DFT results

model 2 of the SiO2/Si(001) interface, interstitial H (charge -1; 3.1 Å into the Si from the interface; nearest its centre are H at 0.0 Å, Si at 1.6 Å and Si at 2.2 Å) in a stack
functional: PBEsol on HSE06 geometries
remark: atoms' shifts narrowly missed their lab check; one small model of the interface
defect-induced Si 2p core-level binding-energy shift without final-state effects, for an individual atom 1.6 Å from the defect centre: -0.84 eV
defect-induced Si 2p core-level binding-energy shift without final-state effects, for an individual atom 2.2 Å from the defect centre: -0.36 eV
defect-induced Si 2p XPS binding energy shift in the initial-state approximation for the one atom of the lower-valued of 2 types located 2.6 Å from the center of the defect: -0.55 eV
initial-state Si 2p core-level shift (CLS) in binding energy due to the defect for a single atom at 2.6 Å from its centre (higher in value of 2 inequivalent sites there): -0.49 eV
defect-induced Si 2p XPS binding energy shift in the initial-state approximation for the one atom of the lower-valued of 2 types located 2.7 Å from the center of the defect: -0.73 eV
initial-state Si 2p core-level shift (CLS) in binding energy due to the defect for a single atom at 2.7 Å from its centre (higher in value of 2 inequivalent sites there): -0.40 eV